Calculated properties

rhombohedral ordered InP₀.₈As₀.₂ in R3m, No. 160
functional: PET-MAD-S 1.6 (machine-learned potential)
formation energy: -0.4 eV per atom

trigonal ordered In₀.₅Sc₀.₅N in P3m1, No. 156, in the InAlN₂ lattice
functional: LDA
static dielectric constant: 11

tetragonal ordered Ga₀.₅Al₀.₅Sb in P4̄m2, No. 115
functional: PBEsol
volume: 29 Å³ per atom

rhombohedral Mg₂HfGeO₆ in R3, No. 146
functional: LDA
formation energy: -3.0 eV per atom

cubic CaCo₂S₄ in Fd3̄m, No. 227
functional: r2SCAN
formation energy: -0.8 eV per atom

rhombohedral bismuth iron oxide in R3c, No. 161, biaxially strained by -2.25% in the (0001) plane, cell otherwise fixed
functional: HSE06
calculated smallest direct gap: 3.395 eV
largest spin moment on one atom: 4.114 μB
measured: unstrained BiFeO3 (perovskite, R3c): ordered moment 3.7 μB (for Fe, neutron diffraction)

monoclinic ordered NiSi₀.₂₅Ge₀.₇₅ in Pm, No. 6, biaxially strained by -1% in the (001) plane
functional: PET-OMAD-S (machine-learned potential)
volume: 13 Å³ per atom

rhombohedral Ir₃VO₆ in R3, No. 146
functional: LDA
largest spin moment on one atom: 1.516 μB